{"formula": "H_i near the Si3N4/Al0.25Ga0.75N interface, both polar faces of Al0.25Ga0.75N", "case": "0.1 Å deep in a-Si3N4 from interface 2 with the (000-1) N face of Al0.25Ga0.75N, coordination 1 N (q = +1), 1 Si (q = -1)", "xc": "HISS", "remark": "one site in one model; includes a wider rearrangement of the stack; its depth differs with its charge; the same calculation in HSE06 missed its lab check", "thermodynamic charge transition level ε(+1/-1) referenced to the Al0.25Ga0.75N valence band maximum [eV]": 3.92}
{"formula": "an N vacancy near the interface of Al2O3 on Al0.25Ga0.75N(0001)", "case": "0.9 Å into the Al0.25Ga0.75N from interface 2, the N face, (000-1), of Al0.25Ga0.75N against Al2O3, at a site bonded to 1 Al + 3 Ga", "xc": "HISS", "remark": "one site in one model; the defect moves or rebonds away from this site; includes a wider rearrangement of the stack; not converged with the cell's size; the same calculation in HSE06 missed its lab check", "thermodynamic charge transition level ε(+3/+1) referenced to the Al0.25Ga0.75N valence band maximum [eV]": 1.75}
{"formula": "Se substituted for the threefold N of a dangling bond backed by two Al and one Ga, near the interface of SiO2 with the polar faces of Al0.25Ga0.75N", "case": "N-face Al0.25Ga0.75N(000-1)/SiO2, interface no. 2, 1.0 Å on the Al0.25Ga0.75N side", "xc": "r2SCAN", "remark": "one site in one model; one charge is only metastable; the same calculation in HSE06 missed its lab check", "thermodynamic charge transition level ε(+1/0) referenced to the Al0.25Ga0.75N valence band maximum [eV]": -0.02}